DFT results

According to r²SCAN+rVV10, a C atom (in C14H20HfO; bonded to 3 C, and to Mo of the surface) of reacted Hf(MeCp)2Me(OMe) (rearranged) on bare Mo(110) slab (at a coverage of 0.65/nm²) (remark: other products may be lower) has a minimum C–C bond length of 1.45 angstrom, a longest C–C bond length of 1.50 angstrom, a C–Mo(surf) bond length of 2.31 angstrom and a vertical distance above the highest heavy atom of the adsorbate-free surface of 2.4 angstrom.